Computed values

Calculations on a Hf atom (bonded to 4 I, and to 2 O of the surface) of intact adsorbed HfI4 on bare monoclinic HfO2(-111) (coverage 0.76 per nm²) with r²SCAN ΔSCF on r²SCAN+rVV10 geometries (remark: its lab check passed, but had no case like this; its calibration, in a metal, may not carry over; less sure for a transition metal in a compound) yield a Hf 4f7/2 BE (vs. E_vac of the adsorbate-free surface, one-point calibration to experiment) of 21.87 eV.